| Crystal | Space group | System | Functional | Remark | Result |
|---|---|---|---|---|---|
| beta-Si3N4 | P63/m, no. 176 | Si-site C paired with H at an interstitial site (C_Si–H_i), charge 0, spin 1/2, about Cs symmetry, nucleus: H with 1 N at 1.00 Å, part of the defect, 1.88 Å from the atom with the most spin | HSE06 hybrid DFT | this charge is never the stable one | isotropic component of the ¹H hyperfine tensor 0.52 MHz; ¹H anisotropic hyperfine constant b (A∥ = a + 2b) 8.30 MHz; ∫(ρ↑ − ρ↓) dV over the atom's Voronoi cell 0.016 electrons; local p-channel spin population (PAW-sphere projection) 0.001 electrons |
| 4H-SiC | P63mc | P on Si's site next to interstitial H, 4H polytype, charge +1, spin 1/2, on the hexagonal site of Si, about C3v symmetry, nucleus: H with 1 C at 1.09 Å and 1 P at 1.75 Å, part of the defect, 1.75 Å from the atom with the most spin | PBEsol on HSE06 geometries | this charge is never the stable one | isotropic component of the ¹H hyperfine tensor -1.21 MHz; ¹H anisotropic hyperfine constant b (A∥ = a + 2b) 11.7 MHz; ∫(ρ↑ − ρ↓) dV over the atom's Voronoi cell 0.038 electrons |
| monoclinic HfO2 | P21/c | Ti on Hf's site next to interstitial H, charge 0, spin 1/2, about C1 symmetry, nucleus: H with 1 O at 0.99 Å and 1 Ti at 2.20 Å, part of the defect, 2.2 Å from the atom with the most spin | r²SCAN on HSE06 geometries | - | isotropic component of the ¹H hyperfine tensor 5.82 MHz; ¹H anisotropic hyperfine constant b (A∥ = a + 2b) 7.35 MHz; ∫(ρ↑ − ρ↓) dV over the atom's Voronoi cell 0.013 electrons |
| ZnO | - | Zn vacancy defect paired with H at an interstitial site (Vac_Zn–H_i), charge 0, spin 1/2, about C1 symmetry, nucleus: H with 1 O at 0.98 Å, part of the defect, 2.83 Å from the atom with the most spin | r²SCAN on HSE06 geometries | - | isotropic component of the ¹H hyperfine tensor -0.07 MHz; ¹H anisotropic hyperfine constant b (A∥ = a + 2b) 1.68 MHz; ∫(ρ↑ − ρ↓) dV over the atom's Voronoi cell -0.002 electrons |
| wurtzite AlN | P63mc | interstitial H next to interstitial H, charge -1, spin 1/2, about C3v symmetry, nucleus: H with 3 Al at 2.00 to 2.01 Å, 3 N at 2.14 Å and 1 H at 2.22 Å, part of the defect and with the most spin | r²SCAN on HSE06 geometries | this charge is never the stable one | isotropic component of the ¹H hyperfine tensor 1082 MHz; ¹H anisotropic hyperfine constant b (A∥ = a + 2b) 1.65 MHz; ∫(ρ↑ − ρ↓) dV over the atom's Voronoi cell 0.489 electrons |
| α-Al2O3 | R-3c | Mg on Al's site next to interstitial H, charge +2, spin 1, about C1 symmetry, nucleus: H with 1 O at 0.99 Å, part of the defect, 2.9 Å from the atom with the most spin | r²SCAN on HSE06 geometries | - | isotropic component of the ¹H hyperfine tensor -0.36 MHz; ¹H anisotropic hyperfine constant b (A∥ = a + 2b) 2.01 MHz; ∫(ρ↑ − ρ↓) dV over the atom's Voronoi cell 0.000 electrons |
| Si | - | Sn on a lattice site paired with H at an interstitial site (Sn_Si–H_i), charge 0, spin 1/2, about C3v symmetry, nucleus: H with 1 Si at 1.56 Å, part of the defect, 4.39 Å from the atom with the most spin | r²SCAN on HSE06 geometries | this charge is never the stable one; sensitive to the k-mesh; rough, as it's sensitive to the k-mesh | isotropic component of the ¹H hyperfine tensor 145 MHz; ¹H anisotropic hyperfine constant b (A∥ = a + 2b) 0.18 MHz |
| quartz (SiO2) | P3221, no. 154 | Si-site Ga paired with H at an interstitial site (Ga_Si–H_i), charge -1, spin 1/2, about C1 symmetry, nucleus: H with 1 O at 0.98 Å, part of the defect, 2.51 Å from the atom with the most spin | HSE06 hybrid DFT | this charge is never the stable one | isotropic component of the ¹H hyperfine tensor 0.04 MHz; ¹H anisotropic hyperfine constant b (A∥ = a + 2b) 1.80 MHz; ∫(ρ↑ − ρ↓) dV over the atom's Voronoi cell 0.002 electrons |
| orthorhombic Si2N2O | Cmc21, no. 36 | Si-site P paired with H at an interstitial site (P_Si–H_i), charge -1, spin 1/2, about C1 symmetry, nucleus: H with 1 N at 1.03 Å, part of the defect, 2.75 Å from the atom with the most spin | DD-PBE0 on HSE06 geometries | this charge is never the stable one | isotropic component of the ¹H hyperfine tensor -0.20 MHz; ¹H anisotropic hyperfine constant b (A∥ = a + 2b) 2.45 MHz; ∫(ρ↑ − ρ↓) dV over the atom's Voronoi cell 0.002 electrons |